DFT results

Formula  System  Method  Remark  Number of Bader electrons that the electrode gains from the defect  Bader charge of the C atom [e]
C on O's site in a stack of amorphous HfO2 between TiN(001) electrodes with 5.2 more O per nm²  8.1 Å from the electrode's outer plane at interface 1, in the amorphous HfO2, at a site bonded to 4 Hf, 8.6×10¹³ per cm²  LAK  one site in one model; the defect moves or rebonds away from this site; includes another atom's leaving its site  1.51  1.24